At the DFT (PBE) level, Ge11C (P3m1) shows a mass per unit volume of 5.125 g/cm^3, an average distance from each atom to its closest neighbor of 2.366 Å, a unit-cell edge length a of 3.940 Å, a lattice parameter c of 19.54 Å and an average distance from the C site to its 4 nearest neighbors of 2.265 Å.
At the r2SCAN meta-GGA level, Co3NiGeSi3 (Pm) shows an average distance from the Co site to its 10 nearest neighbors of 2.486 Å.
According to DFT-LDA, In5AlBi6 (P-4m2) has a lowest zone-centre optic mode frequency (negative when imaginary) of 20.13 cm⁻¹.
According to DFT (PBEsol), Sn2Ge2SeTe3 (Cm) (-3% uniaxial strain along [001]) has a calculated minimum direct band gap of 0.300 eV.